DFT-LDA predicts that a bilayer of H-WSeTe (Se-W-Te from the bottom) in AbA CaC stacking (stacking listed bottom to top, anions in uppercase) (remark: not checked against measurements) has an energy relative to AbA BcB stacking of 10.64 meV per unit cell, an interlayer spacing between the facing atomic planes of 3.248 Å, an electrostatic potential step (vacuum above minus below) of 1292.8 mV, an interlayer shear mode of rigid layers of 14.4 cm-1 and an interlayer breathing mode of rigid layers of 24.0 cm-1.